We ran DFT-r2SCAN on AuLa2Ca (space group Cmcm) (remark: metallic, and in good metals electrons carry most of the heat) and found that its K/G is 2.33, its speed of longitudinal sound waves is 2.73 km/s, its transverse elastic wave velocity v_t is 1.43 km/s, its mean sound velocity v_m is 1.59 km/s, its characteristic Debye temperature Θ is 148 K and its minimum lattice thermal conductivity κ_min is 0.30 W/(m·K).
When Zn3NiY3 (space group Imm2) is calculated with DFT-r2SCAN (remark: metallic, and in good metals electrons carry most of the heat), the K/G is 3.15, the speed of longitudinal sound waves is 4.13 km/s, the transverse elastic wave velocity v_t is 1.95 km/s, the mean sound velocity v_m is 2.19 km/s, the characteristic Debye temperature Θ is 235 K and the minimum lattice thermal conductivity κ_min is 0.58 W/(m·K).
We ran DFT-r2SCAN on Ni2Mn (space group I41/amd) (remark: metallic, and in good metals electrons carry most of the heat) and found that its K/G is 2.05, its speed of longitudinal sound waves is 5.89 km/s, its transverse elastic wave velocity v_t is 3.21 km/s, its mean sound velocity v_m is 3.58 km/s, its characteristic Debye temperature Θ is 471 K and its minimum lattice thermal conductivity κ_min is 1.3 W/(m·K).
When AlIrSc (space group Pnma) is calculated with DFT-r2SCAN (remark: metallic, and in good metals electrons carry most of the heat), the K/G is 3.37, the speed of longitudinal sound waves is 4.87 km/s, the transverse elastic wave velocity v_t is 2.24 km/s, the mean sound velocity v_m is 2.53 km/s, the characteristic Debye temperature Θ is 292 K and the minimum lattice thermal conductivity κ_min is 0.79 W/(m·K).
When Mn2BaC2 (space group I4/mmm) is calculated with DFT-r2SCAN (remark: metallic, and in good metals electrons carry most of the heat), the K/G is 1.77, the speed of longitudinal sound waves is 5.11 km/s, the transverse elastic wave velocity v_t is 2.90 km/s, the mean sound velocity v_m is 3.22 km/s, the characteristic Debye temperature Θ is 386 K and the minimum lattice thermal conductivity κ_min is 0.98 W/(m·K).
When MnPS3 (space group C2/m) is calculated with r2SCAN+rVV10, the K/G is 1.68, the speed of longitudinal sound waves is 4.43 km/s, the transverse elastic wave velocity v_t is 2.55 km/s, the mean sound velocity v_m is 2.84 km/s, the characteristic Debye temperature Θ is 309 K and the minimum lattice thermal conductivity κ_min is 0.71 W/(m·K).
When Y2CuAg3 (space group P4mm) is calculated with DFT-r2SCAN (remark: metallic, and in good metals electrons carry most of the heat), the K/G is 3.11, the speed of longitudinal sound waves is 3.92 km/s, the transverse elastic wave velocity v_t is 1.86 km/s, the mean sound velocity v_m is 2.09 km/s, the characteristic Debye temperature Θ is 228 K and the minimum lattice thermal conductivity κ_min is 0.57 W/(m·K).
We ran DFT-r2SCAN on Cu4Y3As4O2 (space group I4/mmm) (remark: metallic, and in good metals electrons carry most of the heat) and found that its K/G is 2.42, its speed of longitudinal sound waves is 4.73 km/s, its transverse elastic wave velocity v_t is 2.44 km/s, its mean sound velocity v_m is 2.73 km/s, its characteristic Debye temperature Θ is 319 K and its minimum lattice thermal conductivity κ_min is 0.82 W/(m·K).
We ran DFT-r2SCAN on ScHfAu2Ga2 (space group P-6m2) (remark: metallic, and in good metals electrons carry most of the heat) and found that its K/G is 2.19, its speed of longitudinal sound waves is 4.20 km/s, its transverse elastic wave velocity v_t is 2.24 km/s, its mean sound velocity v_m is 2.50 km/s, its characteristic Debye temperature Θ is 283 K and its minimum lattice thermal conductivity κ_min is 0.70 W/(m·K).
When Fe2Ta (space group Fd-3m) is calculated with DFT-r2SCAN (remark: metallic, and in good metals electrons carry most of the heat), the K/G is 1.98, the speed of longitudinal sound waves is 5.27 km/s, the transverse elastic wave velocity v_t is 2.90 km/s, the mean sound velocity v_m is 3.23 km/s, the characteristic Debye temperature Θ is 405 K and the minimum lattice thermal conductivity κ_min is 1.1 W/(m·K).
When Sc4NiIn3 (space group P4/mmm) is calculated with DFT-r2SCAN (remark: metallic, and in good metals electrons carry most of the heat), the K/G is 1.87, the speed of longitudinal sound waves is 4.82 km/s, the transverse elastic wave velocity v_t is 2.69 km/s, the mean sound velocity v_m is 3.00 km/s, the characteristic Debye temperature Θ is 325 K and the minimum lattice thermal conductivity κ_min is 0.75 W/(m·K).
We ran DFT-r2SCAN on Pd2Ni (space group C2/m) (remark: metallic, and in good metals electrons carry most of the heat) and found that its K/G is 2.91, its speed of longitudinal sound waves is 4.83 km/s, its transverse elastic wave velocity v_t is 2.35 km/s, its mean sound velocity v_m is 2.64 km/s, its characteristic Debye temperature Θ is 327 K and its minimum lattice thermal conductivity κ_min is 0.92 W/(m·K).
When Ca4MgZnGa2 (space group R-3m) is calculated with DFT-r2SCAN (remark: metallic, and in good metals electrons carry most of the heat), the K/G is 1.48, the speed of longitudinal sound waves is 4.72 km/s, the transverse elastic wave velocity v_t is 2.82 km/s, the mean sound velocity v_m is 3.12 km/s, the characteristic Debye temperature Θ is 315 K and the minimum lattice thermal conductivity κ_min is 0.67 W/(m·K).
When AlBiSe2 (space group C2/c) is calculated with r2SCAN+rVV10 (remark: metallic, and in good metals electrons carry most of the heat), the K/G is 3.01, the speed of longitudinal sound waves is 3.80 km/s, the transverse elastic wave velocity v_t is 1.82 km/s, the mean sound velocity v_m is 2.05 km/s, the characteristic Debye temperature Θ is 209 K and the minimum lattice thermal conductivity κ_min is 0.49 W/(m·K).
When Cu2PtMg3Y3 (space group P-62m) is calculated with DFT-r2SCAN (remark: metallic, and in good metals electrons carry most of the heat), the K/G is 3.66, the speed of longitudinal sound waves is 4.07 km/s, the transverse elastic wave velocity v_t is 1.82 km/s, the mean sound velocity v_m is 2.06 km/s, the characteristic Debye temperature Θ is 220 K and the minimum lattice thermal conductivity κ_min is 0.56 W/(m·K).
When SnPtS3 (space group Pnma) is calculated with r2SCAN+rVV10, the K/G is 1.70, the speed of longitudinal sound waves is 3.30 km/s, the transverse elastic wave velocity v_t is 1.89 km/s, the mean sound velocity v_m is 2.10 km/s, the characteristic Debye temperature Θ is 228 K and the minimum lattice thermal conductivity κ_min is 0.52 W/(m·K).
We ran r2SCAN+rVV10 on InCuY2Se4 (space group Cmcm) and found that its K/G is 1.94, its speed of longitudinal sound waves is 3.99 km/s, its transverse elastic wave velocity v_t is 2.20 km/s, its mean sound velocity v_m is 2.46 km/s, its characteristic Debye temperature Θ is 250 K and its minimum lattice thermal conductivity κ_min is 0.55 W/(m·K).
We ran r2SCAN+U on SnMnGeO6 (space group P42nm) and found that its K/G is 1.90, its speed of longitudinal sound waves is 7.98 km/s, its transverse elastic wave velocity v_t is 4.44 km/s, its mean sound velocity v_m is 4.94 km/s, its characteristic Debye temperature Θ is 678 K and its minimum lattice thermal conductivity κ_min is 2.0 W/(m·K).
When MoTa6 (space group R-3m) is calculated with DFT-r2SCAN (remark: metallic, and in good metals electrons carry most of the heat), the K/G is 3.12, the speed of longitudinal sound waves is 4.35 km/s, the transverse elastic wave velocity v_t is 2.06 km/s, the mean sound velocity v_m is 2.32 km/s, the characteristic Debye temperature Θ is 265 K and the minimum lattice thermal conductivity κ_min is 0.70 W/(m·K).
We ran DFT-r2SCAN on RuMgBa2O6 (space group Fm-3m) (remark: metallic, and in good metals electrons carry most of the heat) and found that its K/G is 1.74, its speed of longitudinal sound waves is 6.14 km/s, its transverse elastic wave velocity v_t is 3.50 km/s, its mean sound velocity v_m is 3.89 km/s, its characteristic Debye temperature Θ is 492 K and its minimum lattice thermal conductivity κ_min is 1.3 W/(m·K).
We ran DFT-r2SCAN on Al5PtLa (space group P4/mmm) (remark: metallic, and in good metals electrons carry most of the heat) and found that its K/G is 1.48, its speed of longitudinal sound waves is 5.52 km/s, its transverse elastic wave velocity v_t is 3.29 km/s, its mean sound velocity v_m is 3.65 km/s, its characteristic Debye temperature Θ is 403 K and its minimum lattice thermal conductivity κ_min is 0.93 W/(m·K).
We ran r2SCAN+U on W3O8 (space group Cmmm) and found that its K/G is 1.93, its speed of longitudinal sound waves is 7.41 km/s, its transverse elastic wave velocity v_t is 4.10 km/s, its mean sound velocity v_m is 4.57 km/s, its characteristic Debye temperature Θ is 603 K and its minimum lattice thermal conductivity κ_min is 1.7 W/(m·K).
When Cu2YLaGeSi (space group P3m1) is calculated with DFT-r2SCAN (remark: metallic, and in good metals electrons carry most of the heat), the K/G is 1.60, the speed of longitudinal sound waves is 5.20 km/s, the transverse elastic wave velocity v_t is 3.03 km/s, the mean sound velocity v_m is 3.36 km/s, the characteristic Debye temperature Θ is 367 K and the minimum lattice thermal conductivity κ_min is 0.84 W/(m·K).
We ran r2SCAN+U on Fe2La2SrO7 (space group I4mm) and found that its K/G is 1.95, its speed of longitudinal sound waves is 6.58 km/s, its transverse elastic wave velocity v_t is 3.63 km/s, its mean sound velocity v_m is 4.05 km/s, its characteristic Debye temperature Θ is 513 K and its minimum lattice thermal conductivity κ_min is 1.4 W/(m·K).